crystal  system  functional  remark  ΔV$_{vac}$ relative to the unmodified surface, referenced to the bulk-like potential in the slab interior [eV]
H-passivated Si(110) (one H per top Si atom) in which 9.6 H/nm² have been swapped for I  simulation cell with a 1.25 nm² cross-section parallel to the surface  HSE06//r2SCAN+rVV10  a rebuilt layer, which a real surface needn't reach; r2SCAN+rVV10 missed its lab check on level shifts  0.68
4H-SiC(11-20) + 14.9 HF/nm² (adsorbed on the bare surface)  simulation cell with a 1.07 nm² cross-section parallel to the surface  HSE06//r2SCAN+rVV10  a rebuilt layer, which a real surface needn't reach; r2SCAN+rVV10 missed its lab check on level shifts  0.60
fluorinated rutile-type GeO$_2$(110) bearing 5.6 terminal and 5.6 bridging F per nm², following O-to-F exchange of 1.9 O/nm² (2 F per O)  simulation cell with a 1.07 nm² cross-section parallel to the surface  RPBE//r2SCAN+rVV10  a rebuilt layer, which a real surface needn't reach; sensitive to the slab's thickness  0.06
initially bare α-MoO3(010), after adsorbing 10.8 HBr per nm²  1.29 nm² cell  r2SCAN+rVV10  a rebuilt layer, which a real surface needn't reach; the slab may be too thin  -1.03
initially bare α-Al2O3(1-102), after replacing 12.3 O per nm² by S  1.22 nm² cell  HSE06//r2SCAN+rVV10  a rebuilt layer, which a real surface needn't reach  2.03
F adsorbed on clean InP(110), coverage 20.4 nm⁻²  simulation cell with a 1.47 nm² cross-section parallel to the surface  r2SCAN+rVV10  a rebuilt layer, which a real surface needn't reach; this method missed its lab check on level shifts  1.01
F-terminated bixbyite Y$_2$O$_3$(111) (fluorinated, 3.1 bridging F nm⁻²) with an additional 2.1 HF nm⁻² adsorbed  simulation cell with a 1.94 nm² cross-section parallel to the surface  RPBE//r2SCAN+rVV10  -  -0.65
initially clean rutile SnO$_2$(110) with 3.1 O atoms per nm² each replaced by 2 Br atoms  simulation cell with a 1.29 nm² cross-section parallel to the surface  HSE06//r2SCAN+rVV10  sensitive to the slab's thickness  0.00
initially bare GaAs(110), after adsorbing 17.7 Cl per nm²  1.35 nm² cell  r2SCAN+rVV10  a rebuilt layer, which a real surface needn't reach; this method missed its lab check on level shifts  1.66
β-Si3N4(0001) with 6.0 F and 6.0 NH per nm², after adsorbing 4.0 HF per nm²  1.50 nm² cell  rev-vdW-DF2//r2SCAN+rVV10  a rebuilt layer, which a real surface needn't reach  -0.31
restructured fluorinated rutile-TiO$_2$(110) slab with bridging and terminal F, 3.5 O per square nanometre each swapped for 2 F  simulation cell with a 1.15 nm² cross-section parallel to the surface  rev-vdW-DF2//r2SCAN+rVV10  a rebuilt layer, which a real surface needn't reach; sensitive to the slab's thickness  -0.10
H-passivated Ge(111), one H per top Ge, with 14.4 nm⁻² O added by adsorption  simulation cell with a 1.25 nm² cross-section parallel to the surface  rev-vdW-DF2//r2SCAN+rVV10  a rebuilt layer, which a real surface needn't reach; r2SCAN+rVV10 missed its lab check on level shifts  0.90